| formula | symmetry | case | functional | remark | result | experiment |
|---|---|---|---|---|---|---|
| full-Heusler Co₂MnSi | - | beryllium atom occupying a cobalt lattice site (BeCo), 1 out of 16 | PET-OMat-S (machine-learned potential) | - | substitutional energy 0.88 eV | - |
| Cs2SnCl2I2 | I4/mmm | (100) surface, 8.3 Å film | HSE06 | - | theoretical bandgap energy 2.71 eV | bulk Cs2SnCl2I2 (I4/mmm): optical gap 2.62 eV (powder, diffuse reflectance) |
| Bi₂OS₂ | Ibam | antimony atom occupying a bismuth lattice site (SbBi), 1 out of 12 | HSE06 | - | unit-cell parameter a 6.951 Å; b lattice parameter 11.42 Å; unit cell dimension c 5.748 Å; average distance from the impurity site to the 2 nearest atoms 2.001 Å; ΔV/V (per-atom volumes) 2.141 % | - |
| Al4ZrTiO10 | Amm2 | neutral Al vacancy (site 2 of 2), 48-atom cell | HSE06 | - | theoretical largest spacing between adjacent energy levels near the Fermi level 2.264 eV; theoretical HOMO-LUMO gap 2.264 eV; total magnetization of the cell 3 μB; maximum local spin moment 0.750 μB | - |
| Hf3TiS4Se4 | - | Y substituting for Hf (site 2 of 3) in a sheet, 1 in 9 | r²SCAN | - | unit-cell parameter a 3.675 Å; b lattice parameter 12.71 Å; z_max − z_min of the atomic positions 3.296 Å; average distance from the impurity site to the 6 nearest atoms 2.780 Å; areal strain based on area per atom 0.622 % | - |
| PdPt₂Fe₈Mn | Pm | neutral nitrogen interstitial (Nᵢ), 24-atom host supercell, chemical potentials taken from the elemental phases | MACE-MPA-0 (machine-learned potential) | not the ground state | E_form -0.81 eV | - |
| Ga2Al4N3As3 | P3m1 | neutral N vacancy (next to 4 Al), 36-atom cell | r²SCAN | - | average outward relaxation of the first-neighbor shell around the defect 0.056 Å; maximum displacement of a host atom from its unrelaxed position 0.551 Å | - |
| BiPd₂ | Cmc2₁ | - | HISS | - | electronic density of states near the Fermi level (within about 0.4 eV) 0.246 states/eV per atom | - |
| Ga₂SSe₂ | Cc | neutral sulfur vacancy defect (VS), 30-atom supercell | GW (G0W0@HSE06) | - | theoretical largest spacing between adjacent energy levels near the Fermi level 2.973 eV; theoretical HOMO-LUMO gap 2.973 eV | - |
| SrSiAs₂O₈ | C2/m | - | SevenNet-l3i5+D3(BJ) (machine-learned potential) | - | Hill-averaged shear modulus GH 51.84 GPa; modulus of elasticity (Hill average) 125.9 GPa; Poisson's ratio (Hill) 0.215; longitudinal acoustic velocity (polycrystalline average) 5.765 km/s; polycrystalline transverse sound velocity 3.475 km/s; ΘD (elastic) 490.5 K | - |
| ordered Sc₀.₇₅In₀.₂₅N | Cmmm | oxygen atom occupying a nitrogen lattice site (ON) (site 3 of 4), 1 out of 16 | r²SCAN | - | unit-cell parameter a 6.417 Å; b lattice parameter 12.86 Å; unit cell dimension c 4.531 Å; average distance from the impurity site to the 6 nearest atoms 2.321 Å; ΔV/V (per-atom volumes) -0.253 % | - |
| NbBaP₂O₈ | C2/m | - | HSE06 | doubtful: the average over energy may be far from the value at the Fermi level itself, and can even change the other way | electronic density of states near the Fermi level (within about 0.4 eV) 0.172 states/eV per atom | - |
| ordered Mg₁.₅Zn₀.₅In(110) surface | P4/mmm | 8.9 Å thick film | r²SCAN | - | electronic density of states near the Fermi level (within about 0.2 eV) 0.402 states/eV per atom | - |
| Ga₄CdP₄Se | Cm | - | GAM | - | theoretical bandgap energy 1.56 eV | - |
| GaZnMg₆ | C2/m | neutral magnesium vacancy defect (VMg) (next to 1 Ga, 10 Mg and 1 Zn), 32-atom host supercell, chemical potentials taken from the elemental phases | HSE06 | doubtful: it includes the strain energy of another functional's geometry | E_form 0.50 eV | - |
| GaY₃Si₃ | Imm2 | - | v2-sregTM | - | electronic density of states near the Fermi level (within about 0.4 eV) 0.447 states/eV per atom | - |
| Ti2Zn5Sn | Pbam | Zr substituting for Ti, 1 in 8 | PBEsol+DMFT | - | largest lasting magnetic moment of any d shell in the paramagnetic regime 0.233 μB; largest instantaneous d-shell moment m_inst 1.767 μB | - |
| Al₂GdSi₂(11-20) surface | P-3m1 | 4.2 Å thick film | HSE06 | - | net magnetization 1.43 μ_B/atom | - |
| PtTaSe₂Te₂ | P-3m1 | neutral selenium on the platinum site (SePt), 24-atom host supercell, chemical potentials taken from the elemental phases | r²SCAN+rVV10 | - | E_form 1.94 eV | - |
| lithium manganese phosphate | Cmcm | iron atom occupying a manganese lattice site (FeMn), 1 out of 4 | PBEsol | not the ground state | unit-cell parameter a 5.590 Å; b lattice parameter 8.326 Å; unit cell dimension c 6.159 Å; average distance from the impurity site to the 6 nearest atoms 2.132 Å; ΔV/V (per-atom volumes) -1.030 % | - |
| Ge₈SSe₆Te | P1 | silver atom occupying a germanium lattice site (AgGe) (site 4 of 8), 1 out of 24 | PBEsol | - | unit-cell parameter a 3.914 Å; b lattice parameter 6.969 Å; unit cell dimension c 13.59 Å; average distance from the impurity site to the 6 nearest atoms 2.858 Å; ΔV/V (per-atom volumes) -0.913 % | - |
| PbGaIO₆ | P312 | - | MACE-MPA-0 (machine-learned potential) | - | elastic stiffness coefficient c44 35.90 GPa; Poisson's ratio (Hill) 0.288; longitudinal acoustic velocity (polycrystalline average) 4.650 km/s; polycrystalline transverse sound velocity 2.538 km/s; ΘD (elastic) 344.9 K | - |
| Al₃InP₃Sb(11-20) surface | R3m | 8.1 Å thick film | HSE06 | - | E_vac − E_VBM 5.58 eV | - |
| ZnHgSSe(110) surface | P222₁ | 8.1 Å thick film | WC | - | E_vac − E_VBM 5.68 eV | - |